Simulation summary

Within binary-encounter-Bethe (BEB) theory on Hartree-Fock orbitals with an ωB97M-V threshold, gaseous Hf(OiPr)2 (name: diisopropoxohafnium) (remark: not checked against measurements; Hartree-Fock's electronic state may differ from DFT's) is found to have a total electron-impact ionization cross section at 50 eV of 22.1 Å², a total electron-impact ionization cross section at 70 eV of 23.4 Å², a total electron-impact ionization cross section at 100 eV of 22.9 Å², a total electron-impact ionization cross section at 200 eV of 18.3 Å², a total electron-impact ionization cross section at 500 eV of 10.8 Å² and a total electron-impact ionization cross section at 1000 eV of 6.58 Å².
Within binary-encounter-Bethe (BEB) theory on Hartree-Fock orbitals with an ωB97M-V threshold, gaseous Ti(OiPr) (name: isopropoxotitanium) (remark: not checked against measurements; Hartree-Fock's electronic state may differ from DFT's; a ground state's spin is unsure) is found to have a total electron-impact ionization cross section at 50 eV of 13.2 Å², a total electron-impact ionization cross section at 70 eV of 13.9 Å², a total electron-impact ionization cross section at 100 eV of 13.5 Å², a total electron-impact ionization cross section at 200 eV of 10.8 Å², a total electron-impact ionization cross section at 500 eV of 6.44 Å² and a total electron-impact ionization cross section at 1000 eV of 3.93 Å².
Within binary-encounter-Bethe (BEB) theory on Hartree-Fock orbitals with an ωB97M-V threshold, gaseous Ge(vinyl)3 (name: trivinylgermanium) (remark: not checked against measurements) is found to have a total electron-impact ionization cross section at 50 eV of 17.3 Å², a total electron-impact ionization cross section at 70 eV of 18.0 Å², a total electron-impact ionization cross section at 100 eV of 17.2 Å², a total electron-impact ionization cross section at 200 eV of 13.3 Å², a total electron-impact ionization cross section at 500 eV of 7.65 Å² and a total electron-impact ionization cross section at 1000 eV of 4.60 Å².
Within binary-encounter-Bethe (BEB) theory on Hartree-Fock orbitals with an ωB97M-V threshold, gaseous HfCp2(OMe) (name: bis(cyclopentadienyl)(methoxo)hafnium) (remark: not checked against measurements; Hartree-Fock's electronic state may differ from DFT's) is found to have a total electron-impact ionization cross section at 50 eV of 29.1 Å², a total electron-impact ionization cross section at 70 eV of 30.7 Å², a total electron-impact ionization cross section at 100 eV of 29.8 Å², a total electron-impact ionization cross section at 200 eV of 23.6 Å², a total electron-impact ionization cross section at 500 eV of 13.9 Å² and a total electron-impact ionization cross section at 1000 eV of 8.41 Å².
Within binary-encounter-Bethe (BEB) theory on Hartree-Fock orbitals with an ωB97M-V threshold, gaseous Ge(NMe2)2 (name: bis(dimethylamido)germanium) (remark: not checked against measurements) is found to have a total electron-impact ionization cross section at 50 eV of 18.2 Å², a total electron-impact ionization cross section at 70 eV of 19.1 Å², a total electron-impact ionization cross section at 100 eV of 18.5 Å², a total electron-impact ionization cross section at 200 eV of 14.5 Å², a total electron-impact ionization cross section at 500 eV of 8.45 Å² and a total electron-impact ionization cross section at 1000 eV of 5.10 Å².
Within binary-encounter-Bethe (BEB) theory on Hartree-Fock orbitals with an ωB97M-V threshold, gaseous GeMe2Cl (name: chlorodimethylgermanium) (remark: not checked against measurements) is found to have a total electron-impact ionization cross section at 50 eV of 12.0 Å², a total electron-impact ionization cross section at 70 eV of 12.5 Å², a total electron-impact ionization cross section at 100 eV of 11.9 Å², a total electron-impact ionization cross section at 200 eV of 9.10 Å², a total electron-impact ionization cross section at 500 eV of 5.19 Å² and a total electron-impact ionization cross section at 1000 eV of 3.10 Å².
gaseous Zr(OiPr) (name: isopropoxozirconium) was studied in binary-encounter-Bethe (BEB) theory on Hartree-Fock orbitals with an ωB97M-V threshold (remark: not checked against measurements; Hartree-Fock's electronic state may differ from DFT's), where its total electron-impact ionization cross section at 50 eV equals 14.6 Å², its total electron-impact ionization cross section at 70 eV equals 15.0 Å², its total electron-impact ionization cross section at 100 eV equals 14.4 Å², its total electron-impact ionization cross section at 200 eV equals 11.2 Å², its total electron-impact ionization cross section at 500 eV equals 6.55 Å² and its total electron-impact ionization cross section at 1000 eV equals 3.97 Å².
gaseous TiF(OH) (name: fluoro(hydroxo)titanium) was studied in binary-encounter-Bethe (BEB) theory on Hartree-Fock orbitals with an ωB97M-V threshold (remark: not checked against measurements; Hartree-Fock's electronic state may differ from DFT's), where its total electron-impact ionization cross section at 50 eV equals 5.40 Å², its total electron-impact ionization cross section at 70 eV equals 6.03 Å², its total electron-impact ionization cross section at 100 eV equals 6.22 Å², its total electron-impact ionization cross section at 200 eV equals 5.45 Å², its total electron-impact ionization cross section at 500 eV equals 3.48 Å² and its total electron-impact ionization cross section at 1000 eV equals 2.19 Å².
gaseous SiMe2(NEtMe) (name: (ethylmethylamido)dimethylsilicon) was studied in binary-encounter-Bethe (BEB) theory on Hartree-Fock orbitals with an ωB97M-V threshold (remark: not checked against measurements), where its total electron-impact ionization cross section at 50 eV equals 18.6 Å², its total electron-impact ionization cross section at 70 eV equals 19.6 Å², its total electron-impact ionization cross section at 100 eV equals 18.9 Å², its total electron-impact ionization cross section at 200 eV equals 14.8 Å², its total electron-impact ionization cross section at 500 eV equals 8.58 Å² and its total electron-impact ionization cross section at 1000 eV equals 5.18 Å².
Within binary-encounter-Bethe (BEB) theory on Hartree-Fock orbitals with an ωB97M-V threshold, gaseous Zn(SiH3) (name: (silyl)zinc) (remark: not checked against measurements) is found to have a total electron-impact ionization cross section at 50 eV of 8.19 Å², a total electron-impact ionization cross section at 70 eV of 8.14 Å², a total electron-impact ionization cross section at 100 eV of 7.57 Å², a total electron-impact ionization cross section at 200 eV of 5.83 Å², a total electron-impact ionization cross section at 500 eV of 3.52 Å² and a total electron-impact ionization cross section at 1000 eV of 2.21 Å².
gaseous Hf(NEt2) (name: (diethylamido)hafnium) was studied in binary-encounter-Bethe (BEB) theory on Hartree-Fock orbitals with an ωB97M-V threshold (remark: not checked against measurements; Hartree-Fock's electronic state may differ from DFT's), where its total electron-impact ionization cross section at 50 eV equals 18.6 Å², its total electron-impact ionization cross section at 70 eV equals 19.0 Å², its total electron-impact ionization cross section at 100 eV equals 18.1 Å², its total electron-impact ionization cross section at 200 eV equals 14.0 Å², its total electron-impact ionization cross section at 500 eV equals 8.06 Å² and its total electron-impact ionization cross section at 1000 eV equals 4.86 Å².
Within binary-encounter-Bethe (BEB) theory on Hartree-Fock orbitals with an ωB97M-V threshold, gaseous Sb(SH)2 (name: bis(sulfanyl)antimony) (remark: not checked against measurements) is found to have a total electron-impact ionization cross section at 50 eV of 12.8 Å², a total electron-impact ionization cross section at 70 eV of 12.7 Å², a total electron-impact ionization cross section at 100 eV of 11.6 Å², a total electron-impact ionization cross section at 200 eV of 8.48 Å², a total electron-impact ionization cross section at 500 eV of 4.66 Å² and a total electron-impact ionization cross section at 1000 eV of 2.75 Å².
gaseous Si(NMe2)3(OMe) (name: tris(dimethylamino)(methoxy)silane) was studied in binary-encounter-Bethe (BEB) theory on Hartree-Fock orbitals with an ωB97M-V threshold (remark: not checked against measurements), where its total electron-impact ionization cross section at 50 eV equals 27.5 Å², its total electron-impact ionization cross section at 70 eV equals 29.6 Å², its total electron-impact ionization cross section at 100 eV equals 29.2 Å², its total electron-impact ionization cross section at 200 eV equals 23.5 Å², its total electron-impact ionization cross section at 500 eV equals 13.9 Å² and its total electron-impact ionization cross section at 1000 eV equals 8.43 Å².
gaseous In(AsH3) (name: (arsine)indium) was studied in binary-encounter-Bethe (BEB) theory on Hartree-Fock orbitals with an ωB97M-V threshold (remark: not checked against measurements), where its total electron-impact ionization cross section at 50 eV equals 10.9 Å², its total electron-impact ionization cross section at 70 eV equals 10.6 Å², its total electron-impact ionization cross section at 100 eV equals 9.73 Å², its total electron-impact ionization cross section at 200 eV equals 7.29 Å², its total electron-impact ionization cross section at 500 eV equals 4.20 Å² and its total electron-impact ionization cross section at 1000 eV equals 2.55 Å².
Within binary-encounter-Bethe (BEB) theory on Hartree-Fock orbitals with an ωB97M-V threshold, gaseous RhCp(PF3) (name: (cyclopentadienyl)(trifluorophosphine)rhodium) (remark: not checked against measurements; Hartree-Fock's electronic state may differ from DFT's; a ground state's spin is unsure) is found to have a total electron-impact ionization cross section at 50 eV of 18.9 Å², a total electron-impact ionization cross section at 70 eV of 20.6 Å², a total electron-impact ionization cross section at 100 eV of 20.7 Å², a total electron-impact ionization cross section at 200 eV of 17.4 Å², a total electron-impact ionization cross section at 500 eV of 10.7 Å² and a total electron-impact ionization cross section at 1000 eV of 6.62 Å².
gaseous Ni(CO)2 (name: dicarbonylnickel) was studied in binary-encounter-Bethe (BEB) theory on Hartree-Fock orbitals with an ωB97M-V threshold (remark: not checked against measurements; its ionization threshold is unsure; Hartree-Fock's electronic state may differ from DFT's), where its total electron-impact ionization cross section at 50 eV equals 7.11 Å², its total electron-impact ionization cross section at 70 eV equals 8.18 Å², its total electron-impact ionization cross section at 100 eV equals 8.66 Å², its total electron-impact ionization cross section at 200 eV equals 8.00 Å², its total electron-impact ionization cross section at 500 eV equals 5.45 Å² and its total electron-impact ionization cross section at 1000 eV equals 3.54 Å².
gaseous ZrCl2(OEt) (name: dichloro(ethoxo)zirconium) was studied in binary-encounter-Bethe (BEB) theory on Hartree-Fock orbitals with an ωB97M-V threshold (remark: not checked against measurements; Hartree-Fock's electronic state may differ from DFT's), where its total electron-impact ionization cross section at 50 eV equals 15.8 Å², its total electron-impact ionization cross section at 70 eV equals 16.8 Å², its total electron-impact ionization cross section at 100 eV equals 16.4 Å², its total electron-impact ionization cross section at 200 eV equals 13.1 Å², its total electron-impact ionization cross section at 500 eV equals 7.69 Å² and its total electron-impact ionization cross section at 1000 eV equals 4.66 Å².
gaseous BHMe (name: hydrido(methyl)boron) was studied in binary-encounter-Bethe (BEB) theory on Hartree-Fock orbitals with an ωB97M-V threshold (remark: not checked against measurements), where its total electron-impact ionization cross section at 50 eV equals 5.41 Å², its total electron-impact ionization cross section at 70 eV equals 5.60 Å², its total electron-impact ionization cross section at 100 eV equals 5.33 Å², its total electron-impact ionization cross section at 200 eV equals 4.09 Å², its total electron-impact ionization cross section at 500 eV equals 2.34 Å² and its total electron-impact ionization cross section at 1000 eV equals 1.41 Å².
Within binary-encounter-Bethe (BEB) theory on Hartree-Fock orbitals with an ωB97M-V threshold, gaseous SiF (name: fluorosilylidyne radical) (remark: not checked against measurements) is found to have a total electron-impact ionization cross section at 50 eV of 4.41 Å², a total electron-impact ionization cross section at 70 eV of 4.51 Å², a total electron-impact ionization cross section at 100 eV of 4.30 Å², a total electron-impact ionization cross section at 200 eV of 3.38 Å², a total electron-impact ionization cross section at 500 eV of 2.00 Å² and a total electron-impact ionization cross section at 1000 eV of 1.22 Å².
Within binary-encounter-Bethe (BEB) theory on Hartree-Fock orbitals with an ωB97M-V threshold, gaseous Rh(C5Me5) (name: (pentamethylcyclopentadienyl)rhodium) (remark: not checked against measurements; Hartree-Fock's electronic state may differ from DFT's) is found to have a total electron-impact ionization cross section at 50 eV of 29.8 Å², a total electron-impact ionization cross section at 70 eV of 31.3 Å², a total electron-impact ionization cross section at 100 eV of 30.4 Å², a total electron-impact ionization cross section at 200 eV of 24.1 Å², a total electron-impact ionization cross section at 500 eV of 14.2 Å² and a total electron-impact ionization cross section at 1000 eV of 8.59 Å².
gaseous Sn(OH) (name: hydroxotin) was studied in binary-encounter-Bethe (BEB) theory on Hartree-Fock orbitals with an ωB97M-V threshold (remark: not checked against measurements), where its total electron-impact ionization cross section at 50 eV equals 6.21 Å², its total electron-impact ionization cross section at 70 eV equals 6.21 Å², its total electron-impact ionization cross section at 100 eV equals 5.81 Å², its total electron-impact ionization cross section at 200 eV equals 4.41 Å², its total electron-impact ionization cross section at 500 eV equals 2.52 Å² and its total electron-impact ionization cross section at 1000 eV equals 1.51 Å².
gaseous Mn2(CO)10 (name: dimanganese decacarbonyl) was studied in binary-encounter-Bethe (BEB) theory on Hartree-Fock orbitals with an ωB97M-V threshold (remark: not checked against measurements; its ionization threshold is unsure; Hartree-Fock's electronic state may differ from DFT's), where its total electron-impact ionization cross section at 50 eV equals 24.3 Å², its total electron-impact ionization cross section at 70 eV equals 28.2 Å², its total electron-impact ionization cross section at 100 eV equals 29.8 Å², its total electron-impact ionization cross section at 200 eV equals 26.6 Å², its total electron-impact ionization cross section at 500 eV equals 17.2 Å² and its total electron-impact ionization cross section at 1000 eV equals 10.9 Å².
gaseous Nb(NtBu)(NEt2) (name: (tert-butylimido)(diethylamido)niobium) was studied in binary-encounter-Bethe (BEB) theory on Hartree-Fock orbitals with an ωB97M-V threshold (remark: not checked against measurements; Hartree-Fock's electronic state may differ from DFT's; a ground state's spin is unsure), where its total electron-impact ionization cross section at 50 eV equals 29.2 Å², its total electron-impact ionization cross section at 70 eV equals 30.9 Å², its total electron-impact ionization cross section at 100 eV equals 30.0 Å², its total electron-impact ionization cross section at 200 eV equals 23.8 Å², its total electron-impact ionization cross section at 500 eV equals 13.9 Å² and its total electron-impact ionization cross section at 1000 eV equals 8.43 Å².
Within binary-encounter-Bethe (BEB) theory on Hartree-Fock orbitals with an ωB97M-V threshold, gaseous Si(OMe)2(OEt) (name: ethoxodimethoxosilicon) (remark: not checked against measurements) is found to have a total electron-impact ionization cross section at 50 eV of 16.0 Å², a total electron-impact ionization cross section at 70 eV of 17.5 Å², a total electron-impact ionization cross section at 100 eV of 17.5 Å², a total electron-impact ionization cross section at 200 eV of 14.4 Å², a total electron-impact ionization cross section at 500 eV of 8.65 Å² and a total electron-impact ionization cross section at 1000 eV of 5.29 Å².
Within binary-encounter-Bethe (BEB) theory on Hartree-Fock orbitals with an ωB97M-V threshold, gaseous HfMe (name: methylhafnium) (remark: not checked against measurements; its ionization threshold is unsure; Hartree-Fock's electronic state may differ from DFT's) is found to have a total electron-impact ionization cross section at 50 eV of 9.62 Å², a total electron-impact ionization cross section at 70 eV of 9.42 Å², a total electron-impact ionization cross section at 100 eV of 8.66 Å², a total electron-impact ionization cross section at 200 eV of 6.43 Å², a total electron-impact ionization cross section at 500 eV of 3.62 Å² and a total electron-impact ionization cross section at 1000 eV of 2.16 Å².
gaseous Rh(NMe2)3 (name: tris(dimethylamido)rhodium) was studied in binary-encounter-Bethe (BEB) theory on Hartree-Fock orbitals with an ωB97M-V threshold (remark: not checked against measurements; Hartree-Fock's electronic state may differ from DFT's), where its total electron-impact ionization cross section at 50 eV equals 27.1 Å², its total electron-impact ionization cross section at 70 eV equals 28.9 Å², its total electron-impact ionization cross section at 100 eV equals 28.4 Å², its total electron-impact ionization cross section at 200 eV equals 22.9 Å², its total electron-impact ionization cross section at 500 eV equals 13.6 Å² and its total electron-impact ionization cross section at 1000 eV equals 8.29 Å².
gaseous Ti(C5Me5)(OMe)3 (name: trimethoxo(pentamethylcyclopentadienyl)titanium) was studied in binary-encounter-Bethe (BEB) theory on Hartree-Fock orbitals with an ωB97M-V threshold (remark: not checked against measurements; Hartree-Fock's electronic state may differ from DFT's), where its total electron-impact ionization cross section at 50 eV equals 36.3 Å², its total electron-impact ionization cross section at 70 eV equals 39.2 Å², its total electron-impact ionization cross section at 100 eV equals 38.7 Å², its total electron-impact ionization cross section at 200 eV equals 31.4 Å², its total electron-impact ionization cross section at 500 eV equals 18.7 Å² and its total electron-impact ionization cross section at 1000 eV equals 11.4 Å².
gaseous SiCl(NMe2)2 (name: chlorobis(dimethylamido)silicon) was studied in binary-encounter-Bethe (BEB) theory on Hartree-Fock orbitals with an ωB97M-V threshold (remark: not checked against measurements), where its total electron-impact ionization cross section at 50 eV equals 19.9 Å², its total electron-impact ionization cross section at 70 eV equals 21.2 Å², its total electron-impact ionization cross section at 100 eV equals 20.6 Å², its total electron-impact ionization cross section at 200 eV equals 16.2 Å², its total electron-impact ionization cross section at 500 eV equals 9.47 Å² and its total electron-impact ionization cross section at 1000 eV equals 5.72 Å².
Within binary-encounter-Bethe (BEB) theory on Hartree-Fock orbitals with an ωB97M-V threshold, gaseous Rh(MeCp)(C2H4)2 (name: bis(ethylene)(methylcyclopentadienyl)rhodium) (remark: not checked against measurements; Hartree-Fock's electronic state may differ from DFT's) is found to have a total electron-impact ionization cross section at 50 eV of 27.6 Å², a total electron-impact ionization cross section at 70 eV of 29.3 Å², a total electron-impact ionization cross section at 100 eV of 28.6 Å², a total electron-impact ionization cross section at 200 eV of 22.9 Å², a total electron-impact ionization cross section at 500 eV of 13.5 Å² and a total electron-impact ionization cross section at 1000 eV of 8.20 Å².
gaseous HfMe(NMe2) (name: (dimethylamido)(methyl)hafnium) was studied in binary-encounter-Bethe (BEB) theory on Hartree-Fock orbitals with an ωB97M-V threshold (remark: not checked against measurements; Hartree-Fock's electronic state may differ from DFT's; the spin-orbit correction may lower a closed shell slightly too much), where its total electron-impact ionization cross section at 50 eV equals 16.1 Å², its total electron-impact ionization cross section at 70 eV equals 16.5 Å², its total electron-impact ionization cross section at 100 eV equals 15.7 Å², its total electron-impact ionization cross section at 200 eV equals 12.1 Å², its total electron-impact ionization cross section at 500 eV equals 7.01 Å² and its total electron-impact ionization cross section at 1000 eV equals 4.23 Å².
gaseous TaMe2 (name: dimethyltantalum) was studied in binary-encounter-Bethe (BEB) theory on Hartree-Fock orbitals with an ωB97M-V threshold (remark: not checked against measurements; Hartree-Fock's electronic state may differ from DFT's), where its total electron-impact ionization cross section at 50 eV equals 12.1 Å², its total electron-impact ionization cross section at 70 eV equals 12.3 Å², its total electron-impact ionization cross section at 100 eV equals 11.6 Å², its total electron-impact ionization cross section at 200 eV equals 8.87 Å², its total electron-impact ionization cross section at 500 eV equals 5.09 Å² and its total electron-impact ionization cross section at 1000 eV equals 3.06 Å².
Within binary-encounter-Bethe (BEB) theory on Hartree-Fock orbitals with an ωB97M-V threshold, gaseous Hf(NMe2)(OH)3 (name: (dimethylamido)trihydroxohafnium) (remark: not checked against measurements; Hartree-Fock's electronic state may differ from DFT's) is found to have a total electron-impact ionization cross section at 50 eV of 15.4 Å², a total electron-impact ionization cross section at 70 eV of 16.8 Å², a total electron-impact ionization cross section at 100 eV of 16.8 Å², a total electron-impact ionization cross section at 200 eV of 14.0 Å², a total electron-impact ionization cross section at 500 eV of 8.47 Å² and a total electron-impact ionization cross section at 1000 eV of 5.21 Å².